Computed values

Q: What does HSE06+D3(BJ) give for Pt4S3Te5 (space group No. 156)?
A: The density of states within about 0.4 eV of the Fermi energy is 0.243 states/eV per atom.

Q: What does DFT-HSE06 give for the Fe_Cu defect in Pd7Cu (space group No. 225) (1 of 4 replaced) (remark: doubtful)?
A: The density of states within about 0.4 eV of the Fermi energy is 0.544 states/eV per atom and the net μ_spin per cell is 15.32 μB.

Task: estimate the HSEsol+SOC result for a (100)-oriented surface of NaOsO3 (space group No. 62) (10.7 Å thick layer).
Answer: density of states within about 0.4 eV of the Fermi energy 0.218 states/eV per atom

Q: What does DFT-r2SCAN give for the Pb_Al defect in Co2Al2Si (space group No. 164) (1 of 12 replaced)?
A: The density of states within about 0.4 eV of the Fermi energy is 0.556 states/eV per atom.

Q: What does DFT-HSE06 give for the In_Cm defect in CmO2 (space group No. 225) (1 of 8 replaced) (remark: doubtful)?
A: The density of states within about 0.4 eV of the Fermi energy is 0.220 states/eV per atom and the spin polarization near the Fermi level is 100 %.

Q: What does DFT-r2SCAN give for Ru2GaP (space group No. 123)?
A: The density of states within about 0.4 eV of the Fermi energy is 0.238 states/eV per atom.

Q: What does DFT-HSE06 give for monoclinic barium bismuthate (space group No. 12)?
A: The density of states within about 0.4 eV of the Fermi energy is 0.015 states/eV per atom.

Task: estimate the GAM result for the neutral Au_Ga defect (5-fold site) in Sr2ScAu4Ga3 (space group No. 115) (30-atom supercell).
Answer: density of states within about 0.4 eV of the Fermi energy 0.543 states/eV per atom

Task: estimate the DFT-r2SCAN result for the neutral V_Mg defect in Mg2Zn3Al (space group No. 166) (24-atom supercell).
Answer: density of states within about 0.4 eV of the Fermi energy 0.298 states/eV per atom

Task: estimate the r2SCAN+D3(BJ) result for the O_S defect (site 2 of 4) in Hf4S4SeTe3 (space group No. 156) (1 of 12 replaced).
Answer: density of states within about 0.4 eV of the Fermi energy 0.217 states/eV per atom

Q: What does DFT (LDA) give for O substituting for N (site 1 of 2) in Mn4ZnN3 (space group P63/mmc) (16.7% O)?
A: The density of states within about 0.4 eV of the Fermi energy is 0.623 states/eV per atom, the spin polarization near the Fermi level is 8.83 %, the net μ_spin per cell is 24.46 μB and the highest spin moment of any atom is 3.687 μB.

Q: What does DFT-HSE06 give for Lu5Sn3O (space group No. 69)?
A: The density of states within about 0.4 eV of the Fermi energy is 0.469 states/eV per atom.

Task: estimate the DFT-HSE06 result for La6Al7 (space group R-3m).
Answer: density of states within about 0.4 eV of the Fermi energy 0.541 states/eV per atom

Task: estimate the DFT-HSE06 result for the F_O defect (site 3 of 4) in PdCuP2O7 (space group No. 5) (1 of 21 replaced) (remark: not the ground state).
Answer: density of states within about 0.4 eV of the Fermi energy 0.068 states/eV per atom, spin polarization near the Fermi level -70.63 %, net μ_spin per cell 2 μB and highest spin moment of any atom 0.796 μB

Q: What does MVS give for the neutral V_In defect in MgZr4InC2 (space group No. 187) (32-atom supercell)?
A: The density of states within about 0.4 eV of the Fermi energy is 0.520 states/eV per atom.

Task: estimate the r2SCAN+D3(BJ)-ATM result for TaWV2Se8 (space group Imm2).
Answer: density of states within about 0.4 eV of the Fermi energy 0.333 states/eV per atom, spin polarization near the Fermi level 0.31 % and highest spin moment of any atom 1.122 μB

Task: estimate the DFT-PBEsol result for Zn substituting for Al (site 4 of 7) in WAl4 (space group Cm) (1 in 24).
Answer: density of states within about 0.4 eV of the Fermi energy 0.366 states/eV per atom

Task: estimate the r2SCAN+D3(BJ) result for the In_Mo defect (site 1 of 2) in TaMo3Se6Te2 (space group No. 187) (1 of 12 replaced) (remark: doubtful: the cells may differ in a second way, such as a distortion that only some of them made, so their differences needn't come from the stated change).
Answer: density of states within about 0.4 eV of the Fermi energy 0.403 states/eV per atom

Q: What does DFT-HSE06 give for CaRh2GeP (space group No. 107)?
A: The density of states within about 0.4 eV of the Fermi energy is 0.319 states/eV per atom.

Task: estimate the DFT-PBEsol result for the neutral Ar_i defect in MgAgZn2Se4 (space group No. 121) (32-atom supercell) (remark: doubtful: the cells may differ in a second way, such as a distortion that only some of them made, so their differences needn't come from the stated change).
Answer: density of states within about 0.4 eV of the Fermi energy 0.337 states/eV per atom

Q: What does MS-B86bl give for Sc substituting for Nb in Ta2NbO6 (space group P42/mnm) (1 in 4)?
A: The density of states within about 0.4 eV of the Fermi energy is 0.311 states/eV per atom.

Task: estimate the DFT-HSE06 result for L12 Pt3Ag (space group Pm-3m).
Answer: density of states within about 0.4 eV of the Fermi energy 0.578 states/eV per atom

Q: What does DFT-HSE06 give for a neutral Nb vacancy in HfTa4Nb2C7 (space group P-1) (28-atom cell)?
A: The density of states within about 0.4 eV of the Fermi energy is 0.202 states/eV per atom.

Task: estimate the r2SCAN+rVV10 result for the Pb_In defect (site 2 of 2) in Sc12ZnIn3 (space group No. 123) (1 of 6 replaced).
Answer: density of states within about 0.4 eV of the Fermi energy 1.389 states/eV per atom